α-quartz SiO2(0001) with 9.7 geminal silanols per nm², ordered monolayer of the aminosilane C11H19NSi (O-H* + R-SiMe2(NMe2) → O-SiMe2R* + HNMe2, R = benzyl), 1.95 molecules per nm², 2 per cell by BEEF-vdW on rev-vdW-DF2 geometries (remark: this kind of calculation missed its lab check; such changes were mostly too negative) -> vacuum level shift ΔE_vac on coating, excluding band bending -0.66 eV
first transition state in the aqueous cleavage of the In-O bond of In(OH)2(H2O)-OSn(OH)3 (a cluster model of an oxide of In, Ga, Zn or Sn, such as IGZO or ITO) by HF, 3 further explicit waters, etchant at 1 mol/L, a path on which the metal first binds the new group; at this point: In-F forms and 2 H transfers by ωB97M-V/SMD//B3LYP-D4 -> Wiberg bond order between the central In and the leaving O 0.36, IAO charge on the central In atom 1.61 e, IAO-derived partial atomic charge on the O being displaced -0.88 e, In-F WBO (bond being formed) 0.12